Task: estimate the r2SCAN with HSE06 band edges result for aluminum substituting for germanium (Al_Ge) in CdCu2GeSe2S2 [#5].
Answer: transition level above valence band (0/-1) 0.05 eV and transition level below conduction band (0/-1) 1.15 eV

Q: What does r2SCAN+U give for beta-MnO2 [P42/mnm]?
A: The nearest neighbours (Mn–O) is 1.88 Å.

Q: What does r2SCAN give for the (110) α-AlBaF5 surface (terminated by a half-occupied layer of F, with F beneath, from the bulk band edges)?
A: The electron affinity is 0.6 eV.

Task: estimate the DD-RSH-CAM result for Li on Hg's site in HgCdS2 [Pmn21].
Answer: transition level above valence band (+1/-1) 0.59 eV and transition level below conduction band (+1/-1) 1.01 eV

Task: estimate the HSE06 result for diffusion of interstitial tungsten in C [#227] (diamond-cubic, net charge 0).
Answer: migration barrier (in all three dimensions) 4.21 eV

Task: estimate the r2SCAN with HSE06 band edges result for magnesium substituting for gallium (Mg_Ga) in Ga4BaO7 [#31] (4b lattice site, (x, y, z) = (0.25, 0.19, 0.48), growth limit where this defect forms most easily).
Answer: formation energy with Fermi level at valence band top (charge +3) 0.62 eV, formation energy with Fermi level at valence band top (charge +2) 1.26 eV, formation energy with Fermi level at valence band top (charge 0) 2.50 eV and formation energy with Fermi level at valence band top (charge -1) 3.63 eV

Task: estimate the HSE06 result for magnesium substituting for indium (Mg_In) in chalcopyrite In0.5Ga0.5P [#122].
Answer: transition level above valence band (0/-1) 0.04 eV and transition level below conduction band (0/-1) 1.93 eV

Task: estimate the r2SCAN+rVV10 with HSE06 band edges result for In vacancy in AgInP2Se6 [P-31c].
Answer: unpaired electrons (charge -2) 1 and unpaired electrons (charge -3) 0.00